Computed values

formula  case  theory  remark  log10 of the reactive sticking probability at 300 °C, assuming no blocking by the layer
elementary step N₂H₄* → NH₂NH* + H* on NH-covered Mo(110) with 7.1 preadsorbed NH per nm²  cell cross-section 1.12 nm^2  harmonic transition-state theory on optB88-vdW//rev-vdW-DF2  the same calculation in rev-vdW-DF2 missed its lab check on clean surfaces' barriers; the layer has a lower arrangement that the search missed; the layer rearranges into a higher form than its reference, and a lower one may exist; the search may have missed a lower arrangement of the layer; any barrier to entering the layer is left out  -0.3
decomposition of adsorbed Ru(acac)3 to adsorbed Ru(acac)2 and adsorbed acetylacetonate on the ruthenium (0001) surface precovered with 7.5 hydrogen atoms per square nanometer  1.59 nm² cell, acac: acetylacetonate  harmonic transition-state theory on RPBE//rev-vdW-DF2  any barrier to entering the layer is left out; DFT didn't follow the whole path; may be too fast, as any rise to the separated fragments isn't counted  -26.1